Simulation summary

Formula; Symmetry; System; Functional; Remark; Result; observed
monoclinic SrAs3 (strontium triarsenide); C2/m; Si substitutional on As (Si_As) (3-fold site), site fraction 1/48; r2SCAN meta-GGA; -; density of states within about 0.4 eV of the Fermi energy 0.089 states/eV per atom; -
Bi3SbSeTe5; Pm; -; r2SCAN+D3(BJ); -; "energy at which optical absorption first reaches 10 per micrometre 1.215 eV; R(589 nm) 62.44 %; refractive index at 589 nm 5.968; extinction coefficient at 589 nm 3.873; refractive index at 193 nm 1.102; extinction coefficient at 193 nm 1.063"; -
triclinic Au1 H1 Te1; P-1; neutral Te vacancy (V_Te), 36 atoms per supercell, pure elements as reference; PET-MAD-S 1.6 (machine-learned potential); doubtful: it includes the strain energy of another functional's geometry; formation energy 1.8 eV; -
tetragonal scheelite BVO; -; -; r2SCAN meta-GGA; -; "unit-cell edge length a 5.122 angstrom; cell length c 11.62 angstrom"; a = 5.147, c = 11.722 Å (tetragonal scheelite type)